Calculated properties

| Formula | System | Method | Remark | σ_ion (total, electron impact, 10 eV) [Å²] | σ_ion (total, electron impact, 12 eV) [Å²] | σ_ion (total, electron impact, 15 eV) [Å²] | σ_ion (total, electron impact, 20 eV) [Å²] | σ_ion (total, electron impact, 30 eV) [Å²] | σ_ion (total, electron impact, 50 eV) [Å²] |
|---|---|---|---|---|---|---|---|---|---|
| gaseous ZnHEt | name: ethylhydridozinc | binary-encounter-Bethe (BEB) theory on G0W0 levels//ωB97X-D3(BJ) | not checked against measurements | 0.0732 | 0.413 | 1.48 | 3.59 | 6.62 | 9.07 |
| gaseous CoI(CO)3 | name: tricarbonyliodocobalt | binary-encounter-Bethe (BEB) theory on G0W0 levels//ωB97X-D3(BJ) | not checked against measurements; a ground state's spin is unsure | 0.617 | 1.86 | 3.58 | 6.44 | 11.5 | 16.0 |
| gaseous SeCl(NiPr2) | name: chloro(diisopropylamido)selenium | binary-encounter-Bethe (BEB) theory on Hartree-Fock orbitals with an ωB97M-V threshold | not checked against measurements | 0.380 | 1.10 | 3.17 | 8.55 | 16.5 | 23.1 |
| gaseous SnCl3 | name: tin trichloride | binary-encounter-Bethe (BEB) theory on G0W0 levels//ωB97X-D3(BJ) | not checked against measurements | 0.00994 | 0.194 | 2.18 | 5.82 | 10.4 | 13.6 |